DFT results

[r²SCAN+rVV10] a free-standing (001) film of 6 cation layers cut from polar orthorhombic (Pca21) ZrO2, polar axis c, at +1.5% biaxial strain, with 1 × (OH⁻ added on the positive face and H⁺ added on the negative face) per 27 Å² cell (remark: not checked against measurements): effective CN in cation plane 1, counted from the surface toward which the polarization points = 5.5, effective CN in cation plane 2, counted from the surface toward which the polarization points = 6.8, effective CN in cation plane 3, counted from the surface toward which the polarization points = 6.7, effective CN in cation plane 4, counted from the surface toward which the polarization points = 6.8, effective CN in cation plane 5, counted from the surface toward which the polarization points = 6.5, effective CN in cation plane 6, counted from the surface toward which the polarization points = 5.6
[LAK with a full core hole on r²SCAN geometries] In-Ga-Zn oxide (amorphous, 4:1:1 metal atomic ratio), O atom (of those within 4 Å) whose 1s level changes most at an O vacancy (charge +2) (remark: such values missed their lab check; a learned potential made the glass; some sites include a lasting rearrangement of the glass): O K-edge XAS leading-edge position at a cross section of 0.25 Mb, averaged across 16 absorbing sites, with 1 eV broadening and energies calibrated to the measured ZnO peak = 531.36 eV, minimum O K-edge absorption onset over 16 sites (cross-section threshold 0.25 Mb, 1 eV broadening, calibrated to the measured ZnO peak) = 530.02 eV, onset energy E_onset of the O K absorption edge at 0.25 Mb (largest of 16 site values, 1 eV broadening, calibrated against the measured ZnO peak) = 532.25 eV, standard deviation (1σ) of the O K-edge absorption onset over 16 sites = 0.59 eV, average O K-edge XAS onset for the 3 atoms with 2 In and 1 Ga nearest neighbors (σ_abs = 0.25 Mb, 1 eV broadening, calibrated against the measured peak of ZnO) = 531.73 eV, O K-edge onset for O bonded to 2 In + 1 Ga + 1 Zn (σ = 0.25 Mb, 1 eV broadening, calibrated to expt. ZnO peak, avg. of 3 sites) = 531.34 eV
[scalar-relativistic CCSD(T)] isolated B⁰–W⁰ atom pair, most stable electronic state found, E = 0 for the dissociated atoms (remark: not checked against measurements): interaction energy at a separation of 0.15 Å = 10802.4 eV, interaction energy at a separation of 0.2 Å = 5943.3 eV, interaction energy at a separation of 0.25 Å = 3612.5 eV, interaction energy at a separation of 0.3 Å = 2357.2 eV, interaction energy at a separation of 0.35 Å = 1599.8 eV, interaction energy at a separation of 0.4 Å = 1112.3 eV
[r²SCAN+rVV10] amorphous SiO₂ surface carrying 4.1 × 10¹⁴ OH/cm², band of the O-H stretch of OH bonded to Si (2 modes per cell) at the reacting site before the step O-H* + SiH3(NiPr2) → O-SiH3* + HNiPr2, simulation cell of 1.5 nm² (remark: not checked against measurements; one small patch, and a learned potential made the glass): infrared band strength per cell for out-of-plane polarisation = 110 km/mol
[r²SCAN ΔSCF on r²SCAN+rVV10 geometries] GaN(0001), with H on three in four of the top Ga atoms, surface N atom (bonded to 4 Ga; 0.8 Å below the surface's top heavy atom; N-Ga 1.88 to 1.99 Å; one of 9 alike) (remark: its lab check passed, but had no case like this; the slab has an unscreened polarization field): vacuum-referenced N 1s core-level binding energy calibrated against one experimental peak = 402.82 eV, N 1s final-state shift vs. the substrate line = 0.04 eV
[r²SCAN+rVV10] clean GaAs(110), neutral Al atom on Ga's site, 1.35 nm² cell: Bader charge of the Al atom (in the top atomic layer) = 1.95 e, Bader charge of the Al atom (in the second atomic layer) = 2.07 e, Bader charge of the Al atom (in the third atomic layer) = 2.09 e, Bader charge of the Al atom (in the fourth atomic layer) = 2.10 e, Bader charge of the Al atom (in the sixth atomic layer) = 2.10 e
[CCSD(T)//ωB97X-D3(BJ)] gas-phase abstraction reaction of SiH₃N(CH₃)₂ with NH₂ to give SiH₂N(CH₃)₂ and NH₃: Δ_rH(298 K) = -73.3 kJ/mol
[rev-vdW-DF2] Al–Cl bond cleavage AlCl* → Al* + Cl* on the Al/Ni-terminated (110) face of NiAl (remark: this method puts whole depositions too far uphill): ΔE_r (each adsorbed species calculated separately) = 1.08 eV
[PBEsol] Nb at the (530)[001] Σ17 symmetric tilt GB in bcc Mo, Γ = 1/0.87 atoms/nm² (remark: only its sign in r2SCAN was checked against measurements): solute-induced change in the work of separation per solute atom in the Rice-Wang model, lowest-energy site on either fracture surface (negative = embrittling) = -0.02 eV
[HISS] zinc-blende SiGe (F-43m), Sb on Si's site next to a vacancy of Ge, an ordered alloy, net spin 1 μB at charge 0 and 0 μB at charge -1 (remark: the same atoms are lower as another defect; may be a broken-symmetry spin state; it has rearranged away from the named sites; a lower electronic state was found; such values missed their lab check): vertical absorption energy for exciting an electron from the defect at charge -1 to the conduction band = 0.89 eV, vertical transition energy for radiative hole capture, initial charge state -1 = 0.46 eV, optical ionization energy (vertical) for hole detrapping from charge 0 = 1.31 eV
[LAK ΔSCF on r²SCAN geometries] amorphous Ga-Zn oxide (Ga:Zn = 1:2), metal atom (of those within 4 Å) whose 1s level changes most at an O vacancy (charge +2) (remark: not checked against measurements; a learned potential made the glass; without the cell's charged background, about 0.2 eV higher per unit of positive charge; some sites include a lasting rearrangement of the glass): Zn 2p binding energy minus its mean value in the defect-free film (averaged over 6 Zn sites) = 0.59 eV, Zn 2p binding energy minus its mean value in the defect-free film (minimum over 6 Zn sites) = 0.16 eV, maximum ΔE_B(Zn 2p) over 6 Zn-occupied sites, referenced to the mean for Zn in the defect-free film = 1.09 eV
[DD-PBE0 on HSE06 geometries] monoclinic HfO2 (P21/c), interstitial Mo, charge +2, spin 1, about Ci symmetry, nucleus: O with 4 Hf at 2.18 to 2.44 Å and 1 Mo at 2.37 Å, 2.37 Å from the atom with the most spin, mean of 2 alike (remark: the ground state is unsure): isotropic ¹⁷O hyperfine constant A_iso = 0.78 MHz, anisotropic ¹⁷O hyperfine coupling constant b (A∥ = a + 2b) = 1.00 MHz, e²qQ/h for ¹⁷O = -3.31 MHz, N↑ − N↓ in the atom's Voronoi cell = 0.014 electrons
[PBEsol] nickel monosilicide (NiSi) (Pnma), Ru incorporated on the Si sublattice (remark: not checked against measurements): relative formation energy of Ru (most stable site = 0) under extreme Ni-rich conditions, at which a native defect forms at no energy cost = 1.28 eV, relative formation energy of Ru (most stable site = 0) under extreme Si-rich conditions, at which a native defect forms at no energy cost = 5.41 eV, relative formation energy of Ru (most stable site = 0) at chemical potentials midway between the two limits = 3.35 eV
[PBE0-D3(BJ)] gas-phase reaction Zr(NEt2)(OMe)3 → Zr(NEt2)(OMe)2 + OMe: Zr-O internuclear distance to the outgoing ligand in the undissociated reactant = 1.934 Å, total Wiberg-Mayer bond order to the leaving ligand = 0.93, relaxed bond force constant k_relaxed for the bond that dissociates = 356 N/m, Bader charge of the leaving ligand in the reactant = -0.67 e, electronic dissociation energy to unrelaxed fragments = 492 kJ/mol
[a collision-limit estimate on PBE0-D3(BJ)] gas-phase reaction SiF3(NiPr2) → SiF3 + NiPr2 (remark: not checked against measurements): log10 of the upper limit to the high-pressure-limit rate constant (s⁻¹) at 200 °C = -26.2, log10 of the upper limit to the high-pressure-limit rate constant (s⁻¹) at 300 °C = -18.2, log10 of the upper limit to the high-pressure-limit rate constant (s⁻¹) at 400 °C = -12.5
[HSE06 ΔSCF on r²SCAN+rVV10 geometries] bare α-Al2O3(0001), Cl atom (bonded to Al of the surface) of reacted Cl2 (split into Cl (on O) and Cl (on Al)), coverage 0.73 per nm² (remark: its lab check passed, but had no case like this; other products may be lower): chlorine 2p3/2 ionisation energy referred to the adsorbate-free surface's vacuum level after calibration against a single measured line = 202.76 eV